Na4CaSb2 (R-3m) by PET-OMAD-S (machine-learned potential) -> bulk modulus B 24 GPa
orthorhombic InGa$_{3}$As$_{4}$ (Pmm2, No. 25), (010) in-plane biaxial strain of +1% by PBEsol -> atomic volume 24.3 A^3/atom
cubic MnZrF6 (Fm-3m) by PBEsol+DMFT -> largest lasting magnetic moment of any d shell in the paramagnetic regime 4.916 μB, largest instantaneous d-shell moment m$_{inst}$ 4.924 μB
orthorhombic Si$_{3}$C (Imm2, No. 44) by vdW-DF3-opt2 -> atomic volume 15.0 A^3/atom
LuGaNb2O8 (Cm) by HSE06 (remark: doubtful: it includes the strain energy of another functional's geometry) -> GaNbO$_{4}$–LuNbO$_{4}$ mixing energy (C2/m endmembers as reference) 42.81 meV per atom
monoclinic Ag$_{2}$HgGeS$_{2}$Te$_{2}$ (C2, No. 5) by optPBE-vdW -> atomic volume 28.3 A^3/atom
orthorhombic SiSO (I2$_{1}$2$_{1}$2$_{1}$, No. 24) by r2SCAN -> mass per unit volume 2.283 g/cm^3, mean NN distance 1.795 Å, length of lattice vector a 4.762 Å, b-axis length 5.661 Å, c-axis length 8.219 Å, mean interatomic distance between sulfur and its 2 nearest neighbouring atoms 2.113 Å
Ti5S4 (I4/m) by r2SCAN -> N(E) within ~0.4 eV of E$_{F}$ 0.723 states/eV per atom